First-principles data

DD-r²SCAN gives substitutional Zn on the Ti site (Zn_Ti) in anatase (titanium(IV) oxide) (total magnetization (μB): 2 for q = +2, 1 for q = +1) (remark: the same atoms are lower as another defect; from an extrapolated curve; such barriers missed their lab check, and real ones can be far lower) a classical capture barrier from the configuration-coordinate curves (electron capture at charge +2) of 0.52 eV and a Marcus capture barrier (electron capture at charge +2) of 0.61 eV.
hybrid DFT (HSE06) gives a H interstitial defect next to substitutional C on the O site (H_i–C_O) in monoclinic gallium sesquioxide (O site type: 3 × Ga at mean 1.91 Å, spin polarization 0 μB at q = +3 and 1 μB at q = +2, metastable minimum used for q = +3) (remark: it has rearranged away from the named sites; one charge is never the lowest (negative U); from an extrapolated curve; such barriers missed their lab check, and real ones can be far lower) a classical capture barrier from the configuration-coordinate curves (electron capture at charge +3) of 0.10 eV.
HISS predicts that substitutional vanadium on the Zr site in monoclinic zirconium(IV) oxide (P2_1/c) (total magnetization (μB): 0 for q = +1, 1 for q = 0) (remark: the host also self-traps holes; such barriers missed their lab check, and real ones can be far lower) has a classical capture barrier from the configuration-coordinate curves (hole capture at charge 0) of 0.13 eV and a Marcus capture barrier (hole capture at charge 0) of 0.06 eV.
hybrid DFT (HSE06) predicts that an O self-interstitial next to substitutional Al on the Ga site (O_i–Al_Ga) in indium gallium zinc oxide (P2/m) (cation-ordered cell, M = 1 μB at charge -1, M = 0 μB at charge -2, metastable structure in charge state -2) (remark: one charge is never the lowest (negative U); the pair isn't bound at some charges; one vibration describes it poorly; such barriers missed their lab check, and real ones can be far lower) has a classical capture barrier from the configuration-coordinate curves (electron capture at charge -1) of 0.26 eV, a Marcus capture barrier (electron capture at charge -1) of 0.15 eV and a Marcus capture barrier (hole capture at charge -2) of 0.10 eV.
DFT (r2SCAN) predicts that an Al vacancy next to substitutional Si on the Al site (V_Al–Si_Al) in aluminium nitride (spin state with total moment 1 μB for defect charge -1 and 0 μB for defect charge -2, metastable form of the defect at charge -1) (remark: from an extrapolated curve; such barriers missed their lab check, and real ones can be far lower) has a classical capture barrier from the configuration-coordinate curves (hole capture at charge -2) of 1.37 eV.
DD-r²SCAN predicts that an In vacancy next to substitutional Ga on the In site (V_In–Ga_In) in c-diindium trioxide (In sites: CN = 6 to O, d_avg = 2.19 Å, and CN = 6 to O, d_avg = 2.19 Å, M = 3 μB (q = +2), 2 μB (q = +1)) (remark: the same atoms are lower as another defect; from an extrapolated curve; such barriers missed their lab check, and real ones can be far lower) has a classical capture barrier from the configuration-coordinate curves (electron capture at charge +2) of 0.32 eV.
DFT (r2SCAN) gives a H interstitial defect next to substitutional B on the C site (H_i–B_C) in 4H-carborundum (C(k) site, total magnetization 1 μ_B (q = -1) and 0 μ_B (q = -2)) (remark: one charge is never the lowest (negative U); the pair isn't bound at some charges; one vibration describes it poorly; such barriers missed their lab check, and real ones can be far lower) a classical capture barrier from the configuration-coordinate curves (electron capture at charge -1) of 0.20 eV.
hybrid DFT (HSE06) predicts that substitutional C on the O site (C_O) in rutile tin(IV) oxide (P4_2/mnm) (total magnetization (μB): 0 for q = 0, 1 for q = -1) (remark: one charge is never the lowest (negative U); a lower electronic state was found; such barriers missed their lab check, and real ones can be far lower) has a classical capture barrier from the configuration-coordinate curves (electron capture at charge 0) of 0.00 eV, a Marcus capture barrier (electron capture at charge 0) of 0.00 eV, a classical capture barrier from the configuration-coordinate curves (hole capture at charge -1) of 0.56 eV and a Marcus capture barrier (hole capture at charge -1) of 0.50 eV.
DD-r²SCAN gives Ti on Hf's site next to a vacancy of O in monoclinic HfO2 (P21/c) (on the O site with 3 Hf neighbours at a mean 2.08 Å, net spin 0 μB at charge +2 and 1 μB at charge +1) (remark: the host also self-traps holes; such barriers missed their lab check, and real ones can be far lower) a classical capture barrier from the configuration-coordinate curves (hole capture at charge +1) of 1.35 eV and a Marcus capture barrier (hole capture at charge +1) of 1.23 eV.
hybrid DFT (HSE06) predicts that substitutional Au on the Zn site (Au_Zn) in zinc monoxide (total magnetization (μB): 1 for q = 0, 0 for q = -1) (remark: from an extrapolated curve; such barriers missed their lab check, and real ones can be far lower) has a classical capture barrier from the configuration-coordinate curves (hole capture at charge -1) of 0.31 eV.
DFT (r2SCAN) predicts that a N interstitial defect (N_i) in ordered Hf0.5Zr0.5O2 (Pc) (spin state with total moment 1 μB for defect charge +2 and 0 μB for defect charge +1, metastable form of the defect at charge +1) (remark: such barriers missed their lab check, and real ones can be far lower) has a classical capture barrier from the configuration-coordinate curves (electron capture at charge +2) of 0.80 eV.
DD-r²SCAN gives an O vacancy next to substitutional C on the Si site (V_O–C_Si) in low quartz (silicon(IV) oxide) (spin state with total moment 0 μB for defect charge 0 and 1 μB for defect charge -1, metastable form of the defect at charge 0) (remark: it has rearranged away from the named sites; such barriers missed their lab check, and real ones can be far lower) a classical capture barrier from the configuration-coordinate curves (electron capture at charge 0) of 0.65 eV and a Marcus capture barrier (electron capture at charge 0) of 0.62 eV.
DD-r²SCAN gives C on Al's site next to a vacancy of O in alpha-Al2O3 (R-3c) (net spin 1 μB at charge -2 and 0 μB at charge -3, in a metastable form at charge -2) (remark: it has rearranged away from the named sites; the same atoms are lower as another defect; one charge is never the lowest (negative U); a lower electronic state was found; the carrier changes its orbital on the way; one vibration describes it poorly; such barriers missed their lab check, and real ones can be far lower) a classical capture barrier from the configuration-coordinate curves (electron capture at charge -2) of 0.30 eV.
hybrid DFT (HSE06) gives a Fe interstitial defect (Fe_i) in gallium mononitride (total magnetization (μB): 5 for q = +3, 4 for q = +2) (remark: such barriers missed their lab check, and real ones can be far lower) a classical capture barrier from the configuration-coordinate curves (hole capture at charge +2) of 0.06 eV and a Marcus capture barrier (hole capture at charge +2) of 0.06 eV.
DD-r²SCAN predicts that a substitutional Mg impurity next to a substitutional Ge impurity (Mg_C–Ge_C) in diamond (carbon) (total magnetization (μB): 1 for q = -1, 0 for q = -2) (remark: it has rearranged away from the named sites; the pair isn't bound at some charges; such barriers missed their lab check, and real ones can be far lower) has a classical capture barrier from the configuration-coordinate curves (electron capture at charge -1) of 0.00 eV and a Marcus capture barrier (electron capture at charge -1) of 0.01 eV.
hybrid DFT (HSE06) predicts that a substitutional Pt impurity next to a substitutional As impurity (Pt_Si–As_Si) in elemental silicon (total magnetization (μB): 1 for q = 0, 2 for q = -1) (remark: the spin is unsure; such barriers missed their lab check, and real ones can be far lower) has a classical capture barrier from the configuration-coordinate curves (electron capture at charge 0) of 0.00 eV, a Marcus capture barrier (electron capture at charge 0) of 0.00 eV and a Marcus capture barrier (hole capture at charge -1) of 1.60 eV.
HISS predicts that substitutional Mn on the Mg site (Mn_Mg) in magnesium monoxide (total magnetization (μB): 4 for q = +1, 5 for q = 0) (remark: such barriers missed their lab check, and real ones can be far lower) has a classical capture barrier from the configuration-coordinate curves (electron capture at charge +1) of 0.97 eV, a Marcus capture barrier (electron capture at charge +1) of 1.15 eV and a Marcus capture barrier (hole capture at charge 0) of 0.19 eV.
DFT (r2SCAN) predicts that Pd on Cd's site in zinc-blende CdTe (F-43m) (net spin 3 μB at charge +1 and 2 μB at charge 0) (remark: from an extrapolated curve; such barriers missed their lab check, and real ones can be far lower) has a classical capture barrier from the configuration-coordinate curves (electron capture at charge +1) of 1.06 eV.
HISS predicts that substitutional Ge on the La site (Ge_La) in hexagonal lanthanum sesquioxide (total magnetization (μB): 0 for q = +1, 1 for q = 0) (remark: one charge is never the lowest (negative U); the carrier changes its orbital on the way; the host also self-traps holes; such barriers missed their lab check, and real ones can be far lower) has a classical capture barrier from the configuration-coordinate curves (hole capture at charge 0) of 1.05 eV.